First-principles data

1. tetragonal TiSr₂GeO₆ [P4/mmm, no. 123]: LDA shear modulus 131 GPa, Young's modulus 323 GPa
2. triclinic Cs₄BeAl₃Ti₃O₁₆As [P1, no. 1]: r2SCAN shear modulus 19 GPa, Young's modulus 49 GPa
3. Ba2Mg2Zn2B3As4N3 [P321]: r2SCAN shear modulus 41 GPa, Young's modulus 97 GPa
4. BaCo2B2 [I4/mmm]: r2SCAN shear modulus 61 GPa, Young's modulus 152 GPa
5. orthorhombic calcium magnesium boride (CaMgB₄) [Cmmm, no. 65]: r2SCAN shear modulus 121 GPa, Young's modulus 277 GPa
6. Cu4Se5S [Pmmn]: r2SCAN shear modulus 15 GPa, Young's modulus 42 GPa
7. ilmenite-type VCuO₃ [R3̄, no. 148]: r²SCAN+U shear modulus 31 GPa, Young's modulus 86 GPa
8. orthorhombic cobalt nickel beryllium silicide (Co₂Ni₃Be₄Si₂) [Immm, no. 71]: r2SCAN shear modulus 112 GPa, Young's modulus 278 GPa
9. rhombohedral ruthenium iridium gallium germanide (Ru₃IrGaGe₃) [R3, no. 146]: r2SCAN shear modulus 89 GPa, Young's modulus 232 GPa
10. trigonal bismuth platinum telluride (BiPtTe) [P3m1, no. 156]: r2SCAN shear modulus 15 GPa, Young's modulus 40 GPa
11. monoclinic gallium aluminum oxide (GaAl₃O₆) [Pc, no. 7]: r2SCAN shear modulus 147 GPa, Young's modulus 369 GPa
12. cubic nickel aluminum oxide (NiAl₂O₄) [Fd3̄m, no. 227]: r2SCAN shear modulus 66 GPa, Young's modulus 180 GPa
13. monoclinic sodium zinc nickel oxide (Na₂ZnNiO₄) [C2/c, no. 15]: r2SCAN shear modulus 74 GPa, Young's modulus 185 GPa
14. Zn₂SiO₄ phase III: r2SCAN shear modulus 38 GPa, Young's modulus 99 GPa
15. monoclinic mercury zinc fluoride (Hg₃ZnF₄) [P2₁/c, no. 14]: r²SCAN+rVV10 shear modulus 17 GPa, Young's modulus 45 GPa
16. CaMn(BO3)2 [R-3c]: r2SCAN shear modulus 60 GPa, Young's modulus 157 GPa